Calculated properties

Q: What does r2SCAN give for Ba2OHI in P-1 (P-1 order with 43% unlike pairs)?
A: The theoretical density is 4.704 g/cm3, the mean NN distance is 2.738 Å, the lattice constant a is 7.403 Å, the lattice parameter b is 9.017 Å and the c-axis length is 9.711 Å.

Q: What does PBEsol give for Ge7Si in P-4m2 (+1% uniaxial strain along [100]) (remark: doubtful: the gap is so narrow that the bands may be crossed or inverted)?
A: The theoretical minimum direct band gap is 0.222 eV.

Task: estimate the r2SCAN+rVV10 result for ReV2S2Se4 in P3m1.
Answer: theoretical energy gap 0.00 eV

Q: What does LDA give for HfSn2S5Se in Cm, #8 (at 1 GPa)?
A: The theoretical minimum direct band gap is 0.806 eV.

Task: estimate the LDA result for Nb5CN4 in R-3m.
Answer: average volume per atom 10.5 A^3/atom

Task: estimate the r2SCAN result for La5Ag4Sn in P4/mmm, #123.
Answer: average volume per atom 28.4 A^3/atom

Task: estimate the PET-OMat-S (machine-learned potential) result for MnFePdNi5 in P4/mmm, #123.
Answer: modulus of rigidity (Hill average) 84.71 GPa, isotropic Young's modulus in the Voigt–Reuss–Hill (VRH) scheme 210.0 GPa, C11 201.3 GPa, C12 99.19 GPa, C13 102.8 GPa and C33 196.4 GPa

Task: estimate the PBEsol+DMFT result for MnRh2SeO8 in P2/m, #10.
Answer: maximum long-time d-shell magnetic moment in the paramagnetic phase 2.884 Bohr magnetons and largest instantaneous d-electron local moment 3.091 Bohr magnetons

Q: What does r2SCAN give for BiF3 in P63/mmc (at 5 GPa)?
A: The theoretical minimum direct band gap is 6.030 eV.

Task: estimate the PET-OMAD-S (machine-learned potential) result for AgCuHgSnS4 in I-4, #82.
Answer: K0 65 GPa

Q: What does r2SCAN give for Ca3SrNb2O9 in P-3m1, #164?
A: The theoretical energy gap is 3.49 eV.

Task: estimate the HSE06 result for TiIrRhIn in I-4m2, #119.
Answer: theoretical energy gap 0.00 eV

Task: estimate the PBEsol+DMFT result for PbNiBiF in P4/nmm, #129 (+1.5% uniaxial strain parallel to [001]).
Answer: maximum long-time d-shell magnetic moment in the paramagnetic phase 0.129 Bohr magnetons, largest instantaneous d-electron local moment 0.979 Bohr magnetons and QP mass enhancement 1.425

Q: What does optB88-vdW give for LaCdPS in R-3m, #166 (strained +5.4% in shear between [0001] and [1-100])?
A: The theoretical minimum direct band gap is 0.663 eV.

Task: estimate the Stillinger-Weber (force field) result for CdZn3S2Se2 in Pmm2, #25.
Answer: modulus of rigidity (Hill average) 29.75 GPa, isotropic Young's modulus in the Voigt–Reuss–Hill (VRH) scheme 78.22 GPa, Poisson's ratio (Hill) 0.315, polycrystalline longitudinal sound velocity 4.733 km/s, transverse elastic wave velocity in the polycrystal 2.462 km/s and elastic-constant Debye temperature TD 290.8 K

Task: estimate the LAK result for Ge2Sn2STe3 in P4mm, #99.
Answer: onset energy of strong light absorption (abs. coeff. 10/μm) 0.966 eV, 589 nm reflectivity 59.05 %, real refractive index (589 nm) 3.055, real refractive index (193 nm) 0.929 and extinction coefficient k at 193 nm 1.667

Q: What does LDA give for CrWN2 in R3m (spins 120° spiral)?
A: The net magnetic moment μ is 0.00 μB per atom.

Task: estimate the PBEsol result for CoRu7 in Fm-3m (remark: without LO-TO splitting).
Answer: highest optical phonon frequency at Γ 218 cm-1

Q: What does PET-OMAD-S (machine-learned potential) give for AgCuZnSnTe4 in C2, #5?
A: The average volume per atom is 29.7 A^3/atom.

Q: What does PBEsol give for HgAsSb in P3m1?
A: The average volume per atom is 24.8 A^3/atom.

Q: What does r2SCAN give for InTaNi2 in P4/mmm, #123 (using the AlTaNi2 cell parameters)?
A: The C13 is 285.8 GPa, the C33 is 350.6 GPa, the C44 is 151.7 GPa and the Poisson's ratio (Hill) is 0.399.

Task: estimate the PBEsol result for Co4Ni3Cu in P2/m, #10 (+1% uniaxial strain parallel to [010]).
Answer: longest Ni–neighbour distance in the first coordination sphere 2.494 Å and average transverse strain -0.278 %

Task: estimate the HSE06 result for GdOCl in P4/nmm.
Answer: theoretical energy gap 5.98 eV

Task: estimate the r2SCAN result for Ag2FeCuAs2O8 in P-4.
Answer: mean density of states in a window of roughly ±0.4 eV centred on EF 0.174 states/eV per atom, near-EF spin polarization -99.49 %, modulus of rigidity (Hill average) 21.38 GPa, isotropic Young's modulus in the Voigt–Reuss–Hill (VRH) scheme 57.39 GPa, C11 163.9 GPa and C12 88.70 GPa

Task: estimate the WC result for CaMnWO6 in P312.
Answer: net magnetic moment μ 0.33 μB per atom

Q: What does r2SCAN give for Zr3Ir2Cu in P4/mmm?
A: The mean density of states in a window of roughly ±0.2 eV centred on EF is 0.652 states/eV per atom.

Task: estimate the SevenNet-l3i5 (machine-learned potential) result for CaAg6Sn2 in P4/mmm, #123 (remark: doubtful: it relaxed to a cell whose proportions differ from the given one's by over 8%).
Answer: modulus of rigidity (Hill average) 14.23 GPa, isotropic Young's modulus in the Voigt–Reuss–Hill (VRH) scheme 39.53 GPa, C11 72.82 GPa, C12 44.89 GPa, C13 56.70 GPa and C33 80.44 GPa

Q: What does rev-vdW-DF2 give for FeSiO3 (ferrous metasilicate) in Pmma, #51 (remark: doubtful: it relaxed to a cell whose proportions differ from the given one's by over 8%)?
A: The net magnetic moment μ is 0.80 μB per atom.

Q: What does M06-HF give for CdHg5S5Se in P3m1?
A: The theoretical energy gap is 5.07 eV.

Task: estimate the PBEsol result for MoCoIrGe in F-43m, #216.
Answer: lowest optical phonon frequency at Γ (imaginary shown as negative) 166.2 cm-1

Q: What does SevenNet-0 (machine-learned potential) give for MnFe2Co2 in Fmm2 (remark: doubtful: it relaxed to a cell whose proportions differ from the given one's by over 8%)?
A: The lowest optical phonon frequency at Γ (imaginary shown as negative) is -59.78 cm-1.

Task: estimate the PBEsol result for NiNbO3 in R-3c.
Answer: net magnetic moment μ 0.20 μB per atom